When SiMe2(NMe2)2 adsorbed on amorphous HfO2 with 6.7 F per nm² (coverage 0.84 per nm², intact) is calculated with rev-vdW-DF2//r2SCAN+rVV10 (remark: not checked against measurements; one small patch, and a learned potential made the glass; the surface is metastable, as it has a lower form), the adsorption energy, negative when adsorption is favourable is -1.61 eV.
We ran optB88-vdW//rev-vdW-DF2 on Ru(tmm)(CO)3 adsorbed on Al-terminated RuAl(100) precovered with 5.0 C2H5 per nm² (1.61 nm² cell, tmm: trimethylenemethane) (remark: the same calculation in rev-vdW-DF2 missed its lab check on clean surfaces) and found that its surface binding energy of the adsorbate, E$_b$ (negative if bound) is -0.53 eV.
When H2 adsorbed on Si(110), with one H on each top Si atom (coverage 0.80 per nm², intact) is calculated with r2SCAN+rVV10 (remark: not checked against measurements), the adsorption energy, negative when adsorption is favourable is -0.03 eV.
When CH$_3$CHCHN(CH$_3$)CH$_3$/Ni$_2$Al$_3$(10$\bar{1}$1) (Al-terminated) is calculated with r2SCAN+rVV10//rev-vdW-DF2 (remark: the same calculation in rev-vdW-DF2 missed its lab check), the surface binding energy of the adsorbate, E$_b$ (negative if bound) is -2.36 eV and the formation energy (gas-phase references: CH$_4$, NH$_3$, H$_2$) is 3.28 eV.
When WF6 adsorbed on bare monoclinic ZrO2(001) (coverage 0.93 per nm², intact) is calculated with RPBE-D3//r2SCAN+rVV10 (remark: not checked against measurements; the surface is metastable, as it has a lower form; at best metastable, as a reacted form is lower in r2SCAN+rVV10; a bond of the surface opens), the adsorption energy, negative when adsorption is favourable is -2.02 eV.
We ran ωB97M-V//r2SCAN+rVV10 on CH$_4$ adsorbed on an α-cristobalite SiO$_2$(101) slab carrying 4.9 OCH$_3$ per nm² (coverage 0.61 × 10¹⁴ cm⁻², molecular state) (remark: not checked against measurements) and found that its adsorption energy, negative when adsorption is favourable is -0.15 eV.
When adsorbed CH$_3$CH(CH$_3$)OH on Ir(111) with preadsorbed CO at 7.8 per nm² (A = 1.03 nm²) is calculated with r2SCAN+rVV10//rev-vdW-DF2 (remark: the same calculation in rev-vdW-DF2 missed its lab check on clean surfaces; the layer rearranges into a higher form than its reference, and a lower one may exist), the surface binding energy of the adsorbate, E$_b$ (negative if bound) is -0.79 eV and the adsorption energy difference from the bare surface (positive if weaker) is 0.30 eV.
When Si$_2$H$_6$ on Co/Si-terminated CoSi(100) in the presence of preadsorbed CH$_2$CHCH$_2$ (3.4 × 10¹⁴ cm⁻²) (A = 1.17 nm²) is calculated with RPBE//rev-vdW-DF2 (remark: the same calculation in rev-vdW-DF2 missed its lab check on clean surfaces; the layer rearranges into a higher form than its reference, and a lower one may exist; an adsorbed state may be short-lived; it may split as it lands), the surface binding energy of the adsorbate, E$_b$ (negative if bound) is 0.07 eV and the adsorption energy difference from the bare surface (positive if weaker) is 1.40 eV.
When Co(Me-amd)2 adsorbed on Si-terminated CoSi2(111) precovered with 16.1 Si per nm² (1.49 nm² cell, Me-amd: N,N'-dimethylacetamidinate) is calculated with optB88-vdW//rev-vdW-DF2 (remark: the same calculation in rev-vdW-DF2 missed its lab check on clean surfaces), the surface binding energy of the adsorbate, E$_b$ (negative if bound) is -3.95 eV and the adsorption energy difference from the bare surface (positive if weaker) is 0.14 eV.
When AlI$_3$ on Al/Co-terminated CoAl(110) in the presence of preadsorbed CH$_2$CHCH$_2$ (3.3 × 10¹⁴ cm⁻²) (A = 0.91 nm²) is calculated with RPBE//rev-vdW-DF2 (remark: the same calculation in rev-vdW-DF2 missed its lab check on clean surfaces), the surface binding energy of the adsorbate, E$_b$ (negative if bound) is 0.15 eV.
We ran r2SCAN+rVV10//rev-vdW-DF2 on SiCl$_4$ on Ni/Si-terminated NiSi(111) in the presence of preadsorbed CO (6.9 × 10¹⁴ cm⁻²) (A = 1.16 nm²) (remark: the same calculation in rev-vdW-DF2 missed its lab check on clean surfaces; the surface itself rearranges) and found that its surface binding energy of the adsorbate, E$_b$ (negative if bound) is -0.56 eV and its adsorption energy difference from the bare surface (positive if weaker) is -0.12 eV.
We ran ωB97M-V//r2SCAN+rVV10 on AsH$_3$ adsorbed on the clean β-Si$_3$N$_4$(0001) surface (coverage 0.67 × 10¹⁴ cm⁻², molecular state) (remark: not checked against measurements; the surface is metastable, as it has a lower form; at best metastable, as a reacted form is lower in r2SCAN+rVV10) and found that its adsorption energy, negative when adsorption is favourable is -1.55 eV.
We ran r2SCAN+rVV10 on MoF$_6$ on an otherwise clean Cu(100) surface (coverage 0.99 × 10¹⁴ cm⁻², molecular state) (remark: this method missed its lab check) and found that its adsorption energy, negative when adsorption is favourable is -1.96 eV.
When adsorbed N$_2$ on Mo(110) with preadsorbed CH$_2$CHCHCH$_2$ at 1.8 per nm² (A = 1.12 nm²) is calculated with r2SCAN+rVV10//rev-vdW-DF2 (remark: the same calculation in rev-vdW-DF2 missed its lab check on clean surfaces; the layer has a lower arrangement that the search missed), the surface binding energy of the adsorbate, E$_b$ (negative if bound) is -1.79 eV and the adsorption energy difference from the bare surface (positive if weaker) is 0.01 eV.
When Ru(C2H5)Cp(CO)2 adsorbed on Ru(0001) precovered with 7.5 CO per nm² (A = 1.59 nm²) is calculated with RPBE//rev-vdW-DF2 (remark: the same calculation in rev-vdW-DF2 missed its lab check on clean surfaces), the surface binding energy of the adsorbate, E$_b$ (negative if bound) is 1.55 eV and the adsorption energy difference from the bare surface (positive if weaker) is 1.90 eV.
We ran optB88-vdW//rev-vdW-DF2 on SiCl$_4$/C54-TiSi$_2$(111) (Si termination, F precoverage 13.2 nm⁻²) (A = 1.36 nm²) (remark: the same calculation in rev-vdW-DF2 missed its lab check on clean surfaces; the surface itself rearranges; the layer rearranges into a lower form than its reference; the layer has a lower arrangement that the search missed; the search may have missed a lower arrangement of the layer; may include a further rebuilding of the surface; the layer is metastable) and found that its surface binding energy of the adsorbate, E$_b$ (negative if bound) is -0.50 eV and its adsorption energy difference from the bare surface (positive if weaker) is -0.01 eV.